First-principles data

We ran r2SCAN+rVV10 on K2HgI4 in Fd-3m and found that its magnetic moment is 0.00 μB per atom.
We ran DFT-r2SCAN on barium disilicide (BaSi2) in P63/mmc and found that its magnetic moment is 0.00 μB per atom.
We ran DFT-r2SCAN on Na3Mn2O4 in C2 (remark: the magnetic order is undecided) and found that its magnetic moment is 0.11 μB per atom.
We ran DFT-r2SCAN on BaTiOF4 in Pbcm and found that its magnetic moment is 0.00 μB per atom.